{"formula": "In2O3(111) (bixbyite, clean surface)", "case": "Mo atom (bonded to 6 F, and to O of the surface) of intact adsorbed MoF6, coverage 0.56 per nm²", "xc": "PBEsol ΔSCF on r2SCAN+rVV10 geometries", "remark": "not checked against measurements; partly dissociated, with a bond stretched by over 18%; at best metastable, as a reacted form is lower; a bond of the surface opens; less sure, as electrons probably drifted into a level that the hole pulls down; less sure for a transition metal in a compound", "ΔEB(Mo 3d5/2) relative to Mo bound to 6 F in MoF6(g) [eV]": -4.39}